Calculated properties

formula, space group, functional, remark, directionally averaged hole effective mass (harmonic mean) [m0]
ordered NaBr0.25Cl0.75, "Amm2, no. 38", PBEsol, doubtful, 2.533
B2NP, "P3m1, no. 156", MN15-L, -, 0.298